Computed values

Rh₅B₄ [P6₃/mmc, No. 194] / PBE / mean density of states in a window of roughly ±0.4 eV centred on EF: 0.328 states/eV per atom
AlBN₂ [P3m1, No. 156], at 4.5 gigapascals / PBE+D3(BJ) (remark: doubtful) / mean density of states in a window of roughly ±0.4 eV centred on EF: 0.258 states/eV per atom
VTa₂NbO₈ [Cmmm, No. 65], ε_biax = -3% in the (010) plane, all other strains zero / rSCAN / mean density of states in a window of roughly ±0.4 eV centred on EF: 0.339 states/eV per atom / degree of spin polarisation around EF: 38.71 % / largest local spin magnetic moment μ_spin: 2.058 μB
Ta2NbCN2 [Pm] / PBE / mean density of states in a window of roughly ±0.4 eV centred on EF: 0.238 states/eV per atom
germanium disulfide [Pa3̄, No. 205] / LDA / mean density of states in a window of roughly ±0.4 eV centred on EF: 0.404 states/eV per atom / relative energy vs. the P42/nmc polymorph: 247.7 meV atom⁻¹
AuFeOS [Cmme, No. 67], constrained to the AuFeOSe lattice / PBE / mean density of states in a window of roughly ±0.4 eV centred on EF: 0.841 states/eV per atom / largest local spin magnetic moment μ_spin: 3.254 μB
Nb₂TiVS₈ [Cm, No. 8] / AM05 / mean density of states in a window of roughly ±0.4 eV centred on EF: 0.483 states/eV per atom / degree of spin polarisation around EF: 11.33 % / largest local spin magnetic moment μ_spin: 0.555 μB
TiPt₄Te₆Se₄ [P3m1, No. 156], +2.4% (0001) biaxial strain / PBEsol (remark: doubtful) / mean density of states in a window of roughly ±0.4 eV centred on EF: 0.394 states/eV per atom